{"formula": "In₂Ga₂AsSbP₂", "sg": "Pm", "xc": "DFT (r2SCAN)", "mean atomic volume [Å³ per atom]": 25.6}